First-principles data

Q: What does r2SCAN give for the (110) surface of YScInN3 (I4mm) (4.7 Å film)?
A: The mean nearest-neighbour distance is 2.227 Å, the slab thickness between the outermost nuclei is 2.458 Å and the shortest interatomic distance is 2.098 Å.

Q: What does PBEsol give for Sn3SiGe2 (Imm2)?
A: The average distance from Si to its 4 nearest neighbors is 2.548 Å.

Task: estimate the r2SCAN+D4 result for neutral Te on the Bi site (Te<sub>Bi</sub>) (site 1 of 2) in orthorhombic BiSbTe<sub>3</sub> (#26) (cell size N<sub>atoms</sub> = 40).
Answer: calculated widest band gap in the vicinity of the Fermi level 0.385 eV and calculated ε(lowest unoccupied) − ε(highest occupied) 0.000 eV

Task: estimate the PBE result for Sc2AlGaO6 (R3) (remark: doubtful: it includes the strain energy of another functional's geometry).
Answer: alloy formation enthalpy from the R3 parent compounds Sc<sub>3</sub>GaO<sub>6</sub> and Al<sub>3</sub>GaO<sub>6</sub> 19.74 meV per atom

Task: estimate the PET-MAD-S 1.6 (machine-learned potential) result for neutral W on the Ti site (W<sub>Ti</sub>) in orthorhombic TiWAl<sub>4</sub> (#38) (36-atom host supercell, chemical potentials taken from the elemental phases).
Answer: defect formation enthalpy ΔH<sub>f</sub> 1.55 eV

Task: estimate the r2SCAN result for the (110) surface of PbBi (P4/mmm) (7.5 Å film) (remark: doubtful: the k-mesh, or the interpolation on it, may be too coarse).
Answer: density of states within about 0.2 eV of the Fermi energy 0.542 states/eV per atom

Q: What does LDA give for trigonal CoNiAs<sub>2</sub> (#164)?
A: The density of states within about 0.2 eV of the Fermi energy is 0.680 states/eV per atom and the average Fermi velocity is 4.370 10⁵ m/s.

Task: estimate the PBEsol result for orthorhombic ordered Sn<sub>0.5</sub>Si<sub>0.5</sub>O<sub>2</sub> (#20).
Answer: B<sub>0</sub> 10 GPa

Task: estimate the LDA result for Au2Ag (Immm).
Answer: density of states within about 0.2 eV of the Fermi energy 0.275 states/eV per atom and average Fermi velocity 11.59 10⁵ m/s

Task: estimate the PBEsol result for a neutral vanadium vacancy defect (Va<sub>V</sub>) in rhombohedral CrVO<sub>3</sub> (#161) (cell size N<sub>atoms</sub> = 40).
Answer: average outward displacement of the defect's nearest neighbors 0.139 Å and largest host-atom relaxation distance 0.156 Å

Q: What does PBE give for Al-site Si (Si<sub>Al</sub>) in 2H-AuAlO<sub>2</sub> (1/8 substitution)?
A: The lattice constant a is 2.908 Å, the unit cell dimension c is 12.73 Å, the doped-site bond distance d<sub>avg</sub>, averaged over the 6 nearest neighbours is 1.849 Å and the volumetric strain based on volume per atom is 0.364 %.

Task: estimate the MACE-MPA-0 (machine-learned potential) result for Re2SbS2 (P21/m).
Answer: Voigt–Reuss–Hill shear modulus 45.09 GPa, E<sub>VRH</sub> 114.2 GPa, highest zone-center phonon frequency of the computed cell 369.1 cm^-1, ν<sub>H</sub> 0.267, longitudinal wave velocity of the polycrystalline aggregate 3.762 km s⁻¹ and polycrystalline transverse sound velocity 2.122 km s⁻¹

Task: estimate the LDA result for a neutral Se vacancy defect (v<sub>Se</sub>) (site 2 of 3) in monoclinic Cd<sub>5</sub>ZnSe<sub>3</sub>Te<sub>3</sub> (#8) (36-atom host supercell, chemical potentials taken from the elemental phases).
Answer: defect formation enthalpy ΔH<sub>f</sub> 2.57 eV

Q: What does r2SCAN give for a neutral Cr vacancy defect (v<sub>Cr</sub>) in cochromite (cobalt chromite) (28-atom host supercell, chemical potentials taken from the elemental phases)?
A: The defect formation enthalpy ΔH<sub>f</sub> is 5.37 eV.

Task: estimate the HSE06@PBE result for the (010) surface of AlBN2 (Cm) (4.0 Å film).
Answer: calculated min. direct gap 2.479 eV

Q: What does SevenNet-l3i5 (machine-learned potential) give for monoclinic CaCdF<sub>4</sub> (#12)?
A: The Voigt–Reuss–Hill shear modulus is 31.17 GPa, the E<sub>VRH</sub> is 83.60 GPa, the ν<sub>H</sub> is 0.341, the longitudinal wave velocity of the polycrystalline aggregate is 5.332 km s⁻¹, the polycrystalline transverse sound velocity is 2.619 km s⁻¹ and the Debye temperature from elastic constants is 364.1 K.